First-principles data

CrAg<sub>3</sub>Te<sub>4</sub> (P-43m) by HSE06 hybrid DFT → net spin moment 0.13 μB per atom
RbCeS<sub>2</sub> (R-3m), +2.4% uniaxial strain parallel to [1-100] by PBEsol+SOC → net spin moment 0.24 μB per atom
TiRhNi2 (I4/mmm) by PBEsol+SOC → net spin moment 0.19 μB per atom
Rh<sub>2</sub>Fe<sub>3</sub> (I4/mmm) by r2SCAN meta-GGA → net spin moment 2.30 μB per atom [measured: Fe0.6Rh0.4 (alloy): saturation moment per atom = 2.26 μB (0 K)]
SrPbFeBiO<sub>6</sub> (F-43m) by OFR2 (remark: not the ground state) → net spin moment 0.30 μB per atom
Fe<sub>2</sub>Zn<sub>2</sub>OS<sub>3</sub> (C222) by HSE06 hybrid DFT → net spin moment 0.00 μB per atom
TiAl<sub>5</sub> (P6<sub>3</sub>22) by DFT (PBEsol) → net spin moment 0.10 μB per atom
CaFe2Al3 (P4/mmm), +3.38% shear strain between [110] and [001] by r2SCAN+SOC → net spin moment 0.76 μB per atom
SrMn<sub>2</sub>P<sub>2</sub> (P-3m1), using the CaMn<sub>2</sub>P<sub>2</sub> cell parameters by DFT (PBEsol) → net spin moment 0.63 μB per atom
CoMn<sub>3</sub>Ni<sub>4</sub> (P4/mmm), +1.6% uniaxial strain parallel to [110] by DFT (PBEsol) (remark: not the ground state) → net spin moment 0.98 μB per atom
Ni2In-type MnCoGe, -1.5% uniaxial strain parallel to [11-20] by r2SCAN meta-GGA → net spin moment 1.44 μB per atom [measured: unstrained MnCoGe (Ni2In type, P63/mmc): saturation moment per atom = 0.9 μB]
LaMnSbO<sub>6</sub> (P312), ε<sub>biax</sub> = -3% in the (10-10) plane, all other strains zero by DFT (PBEsol) → net spin moment 0.33 μB per atom
MoVSe<sub>4</sub> (P-6m2) by DFT-LDA → net spin moment 0.06 μB per atom
NaFeI<sub>4</sub> (I-4) by r2SCAN meta-GGA (remark: not the ground state) → net spin moment 0.83 μB per atom
CrCuSi2Te6 (R3) by rVV10 → net spin moment 0.25 μB per atom
B2 NiMn (Pm-3m) by DFT-LDA → net spin moment 2.15 μB per atom
CdNiSnSe<sub>4</sub> (I-4), using the CdZnSnSe<sub>4</sub> cell parameters by DFT (PBEsol) → net spin moment 0.27 μB per atom
Ta<sub>2</sub>CrRh<sub>9</sub> (P-3m1) by DFT-LDA → net spin moment 0.08 μB per atom
iron mononitride (FeN) (I4/mmm) by DFT-LDA → net spin moment 0.00 μB per atom
TiV<sub>2</sub>S<sub>4</sub>Se<sub>2</sub> (P-3m1) by rVV10 → net spin moment 0.20 μB per atom
MnCoSe<sub>2</sub> (P-4m2) by rVV10 (remark: doubtful) → net spin moment 0.36 μB per atom
BaGd<sub>2</sub>O<sub>3</sub> (P-3m1) by r2SCAN-L (remark: not the ground state) → net spin moment 2.27 μB per atom
Hf<sub>2</sub>TaVS<sub>4</sub>Se<sub>4</sub> (C2/m) by HSE06+D3(BJ) → net spin moment 0.17 μB per atom
Ag<sub>2</sub>RuBr<sub>6</sub> (R-3) by HSE06 hybrid DFT → net spin moment 0.22 μB per atom